Computed values

According to PET-OMAD-S (machine-learned potential), Br6 Na2 Sn1 Sr1 (#146) has a formation energy per atom of -1.59 eV atom⁻¹. At the vdW-DF-cx level, WOF4 (tungsten oxytetrafluoride) (#79) shows a formation energy per atom of -2.83 eV atom⁻¹. Experiment gives WOF4 (C2/m) a formation enthalpy of -1407 kJ/mol (298 K). At the LDA level, Al2 As6 Ga3 In1 (#25) shows a formation energy per atom of -0.34 eV atom⁻¹. According to vdW-DF3-opt2, Ca1 Ge1 H1 In1 (#156) has a formation energy per atom of -0.35 eV atom⁻¹. According to LAK, CdPbS2 (P4/mmm) has a formation energy per atom of -0.70 eV atom⁻¹. At the rSCAN level, VB2 (R-3m) (remark: doubtful: it includes the strain energy of another functional's geometry) shows a formation energy per atom of -0.68 eV atom⁻¹. As measured, VB2 (P6/mmm) has a formation enthalpy of -203.76 kJ/mol (298 K). According to LDA, Al1 N1 Zr2 (#166) has a formation energy per atom of -1.28 eV atom⁻¹. At the GGA-PBEsol level, In1 Mn1 Sn1 (#129) shows a formation energy per atom of 0.08 eV atom⁻¹.